Simulation summary

crystal & symmetry & system & functional & result \\
\hline
AuCs$_{3}$O & Pm$\bar{3}$m & - & DFT-PBEsol & lowest optical phonon frequency at Γ (imaginary shown as negative) -46.28 cm^-1 \\
ZnCdMg$_{2}$S$_{4}$ & I$\bar{4}$2m & - & DFT (r2SCAN) & lowest optical phonon frequency at Γ (imaginary shown as negative) 80.13 cm^-1; lattice thermal conductivity at 300 K, averaged over x, y and z 9.917 W/m·K; κ$_{ph}$(300 K) perpendicular to the c axis 10.91 W/m·K; orientation-averaged phonon thermal conductivity at 300 K for isotopically pure material 10.23 W/m·K \\
NiSiO$_{3}$ & R$\bar{3}$ & -2.25% uniaxial strain along [0001], other dimensions held & hybrid DFT (HSE06) & lowest optical phonon frequency at Γ (imaginary shown as negative) 217.8 cm^-1 \\
V5W4 & P-3m1 & - & PET-MAD-S 1.6 (machine-learned potential) & lowest optical phonon frequency at Γ (imaginary shown as negative) 97.91 cm^-1 \\